Computed values

Q: What does DFT (r2SCAN) give for a Zn atom (bonded to 4 O; 2.89 Å from the defect) at interstitial H (charge +1; as a hydroxyl; nearest metals In at 2.5 Å, Zn at 2.5 Å, Zn at 2.6 Å, Zn at 2.8 Å and Zn at 2.8 Å) in amorphous indium-zinc oxide (1:5 In:Zn) (remark: not checked against measurements; a learned potential made the glass; includes a lasting rearrangement of the glass; without the cell's charged background, about 0.2 eV higher per unit of positive charge; with the core hole its sign may differ)?
A: The initial-state Zn 1s core-level binding energy shift relative to the Zn average in the defect-free film is -0.28 eV and the change in the atom's initial-state Zn 1s binding energy on introducing the defect is 0.07 eV.

Q: What does DFT (r2SCAN) give for a Zn atom (bonded to 4 O; 3.42 Å from the defect) at an O vacancy (charge +2; the missing O was bonded to 4 Zn; nearest metals Zn at 2.0 Å, Zn at 2.4 Å, Zn at 2.8 Å, Zn at 2.8 Å and Zn at 3.1 Å) in amorphous indium-zinc oxide (1:2 In:Zn) (remark: not checked against measurements; a learned potential made the glass; includes a lasting rearrangement of the glass; without the cell's charged background, about 0.2 eV higher per unit of positive charge; with the core hole its sign may differ)?
A: The initial-state Zn 1s core-level binding energy shift relative to the Zn average in the defect-free film is 0.03 eV and the change in the atom's initial-state Zn 1s binding energy on introducing the defect is 0.01 eV.

Task: estimate the DFT (r2SCAN) result for a Zn atom (bonded to 5 O; 3.45 Å from the defect) at an O vacancy holding one H (charge +1; as H on metal; the missing O was bonded to 1 Ga and 3 Zn; nearest metals Ga at 1.7 Å, Zn at 2.0 Å, Zn at 2.3 Å, Zn at 2.4 Å and Zn at 3.4 Å) in amorphous gallium-zinc oxide (1:5 Ga:Zn) (remark: not checked against measurements; a learned potential made the glass; without the cell's charged background, about 0.2 eV higher per unit of positive charge; with the core hole its sign may differ).
Answer: initial-state Zn 1s core-level binding energy shift relative to the Zn average in the defect-free film -0.41 eV and change in the atom's initial-state Zn 1s binding energy on introducing the defect 0.04 eV

Q: What does DFT (r2SCAN) give for a Zn atom (bonded to 4 O; 3.24 Å from the defect) at an O vacancy holding one H (charge +1; as H on metal; the missing O was bonded to 2 In, 1 Ga and 1 Zn; nearest metals Ga at 1.7 Å, In at 2.2 Å, In at 2.5 Å, Zn at 2.5 Å and Ga at 3.2 Å) in amorphous In-Ga-Zn oxide (In:Ga:Zn = 2:1:3) (remark: not checked against measurements; a learned potential made the glass; without the cell's charged background, about 0.2 eV higher per unit of positive charge; with the core hole its sign may differ)?
A: The initial-state Zn 1s core-level binding energy shift relative to the Zn average in the defect-free film is 0.52 eV and the change in the atom's initial-state Zn 1s binding energy on introducing the defect is 0.05 eV.

Task: estimate the DFT (r2SCAN) result for a Zn atom (bonded to 4 O; 3.37 Å from the defect) at an O vacancy (charge 0; the missing O was bonded to 1 Ga and 3 Zn; nearest metals Zn at 1.4 Å, Ga at 1.7 Å, Zn at 1.9 Å, Zn at 2.4 Å and Zn at 3.4 Å) in amorphous gallium-zinc oxide (1:2 Ga:Zn) (remark: not checked against measurements; a learned potential made the glass; with the core hole its sign may differ).
Answer: initial-state Zn 1s core-level binding energy shift relative to the Zn average in the defect-free film -0.04 eV and change in the atom's initial-state Zn 1s binding energy on introducing the defect 0.08 eV

Q: What does DFT (r2SCAN) give for a Zn atom (bonded to 4 O; 2.34 Å from the defect) at two interstitial H from a split H2 (charge 0; as one H on metal and a hydroxyl; the metals nearest to either H are Zn at 1.6 Å, Zn at 2.3 Å, Zn at 2.4 Å, Zn at 2.4 Å and Zn at 2.6 Å) in amorphous In-Zn oxide (In:Zn = 1:3) (remark: not checked against measurements; a learned potential made the glass; with the core hole its sign may differ)?
A: The initial-state Zn 1s core-level binding energy shift relative to the Zn average in the defect-free film is 0.02 eV and the change in the atom's initial-state Zn 1s binding energy on introducing the defect is -0.16 eV.

Q: What does DFT (r2SCAN) give for a Zn atom (bonded to 4 O and 1 H; to 4 O without the defect; 1.77 Å from the defect) at an O vacancy with one H 2.5 Å away (charge -1; as H on metal; the missing O was bonded to 1 Ga and 2 Zn; the metals nearest to the vacant site are Ga at 1.6 Å, Zn at 1.7 Å, Zn at 2.2 Å, Ga at 2.9 Å and Ga at 3.3 Å) in amorphous Ga-Zn oxide (Ga:Zn = 1:1) (remark: not checked against measurements; a learned potential made the glass; metals trap two of the electrons; without the cell's charged background, about 0.2 eV higher per unit of positive charge; with the core hole its sign may differ)?
A: The initial-state Zn 1s core-level binding energy shift relative to the Zn average in the defect-free film is 0.01 eV and the change in the atom's initial-state Zn 1s binding energy on introducing the defect is -0.25 eV.

Task: estimate the DFT (r2SCAN) result for a Zn atom (bonded to 3 O; to 4 O without the defect; 3.12 Å from the defect) at interstitial H (charge -1; as a hydroxyl; nearest metals Zn at 2.5 Å, Zn at 2.6 Å, Ga at 2.7 Å, In at 2.7 Å and In at 2.8 Å) in amorphous phase of In-Ga-Zn-O with 5:1:6 cation stoichiometry (remark: not checked against measurements; a learned potential made the glass; it may ionize in a larger cell; metals trap two of the electrons, and in HSE06 such forms are almost never as stable as charge +1; includes a lasting rearrangement of the glass; without the cell's charged background, about 0.2 eV higher per unit of positive charge; with the core hole its sign may differ).
Answer: initial-state Zn 1s core-level binding energy shift relative to the Zn average in the defect-free film 0.91 eV and change in the atom's initial-state Zn 1s binding energy on introducing the defect 0.70 eV

Q: What does DFT (r2SCAN) give for a Zn atom (neighbours O at 1.88, 1.97 and 2.10 Å; H at 1.64 Å; nearest metal Zn at 2.64 Å; 1.61 Å from the defect) at an O vacancy holding one H (charge +1; as H on metal; the missing O was bonded to 1 Ga and 3 Zn; nearest metals Zn at 1.6 Å, Ga at 2.3 Å, Zn at 2.5 Å, Ga at 3.0 Å and Zn at 3.2 Å) in amorphous In-Ga-Zn oxide (In:Ga:Zn = 1:3:6) (remark: not checked against measurements; a learned potential made the glass; without the cell's charged background, about 0.2 eV higher per unit of positive charge; with the core hole its sign may differ)?
A: The initial-state Zn 1s core-level binding energy shift relative to the Zn average in the defect-free film is 0.67 eV and the change in the atom's initial-state Zn 1s binding energy on introducing the defect is 0.63 eV.